Calculated properties

| Formula | Symmetry | Theory | Remark | Formation energy [eV per atom] |
|---|---|---|---|---|
| K2CdSnCl6 | R-3 | r2SCAN | - | -1.65 |
| SnAg<sub>2</sub>BeTe<sub>4</sub> | I-4, No. 82 | r2SCAN+SOC | doubtful: it includes the strain energy of another functional's geometry | -0.24 |